Calculated properties

Al2Fe2IrRuTi2 [P-4m2] by DFT (r2SCAN) → field gradient Vzz (Ir) -3.78 ×10²¹ V/m², field gradient's asymmetry (Ir) 0.29, quadrupole coupling size (Ir) 74.6 MHz, highest NQR line (Ir) 37.8 MHz